DFT results

Within PBEsol, tetragonal As4 Cd1 Fe2 Na4 Zn1 (space group I-42m) (remark: not the ground state) is found to have a theoretical VBM–CBM gap of 0.00 eV.
GeSi2N4 (space group Imma) was studied in r2SCAN, where its theoretical VBM–CBM gap equals 2.44 eV.
orthorhombic Ba2 O9 Sr1 Ti3 (space group Cmmm) was studied in rSCAN, where its theoretical VBM–CBM gap equals 2.14 eV.
β-gallium oxide was studied in HSE06@PBE, where its theoretical VBM–CBM gap equals 4.02 eV. Measurements on Ga2O3 (C2/m) find a band gap of 4.9 eV (monoclinic).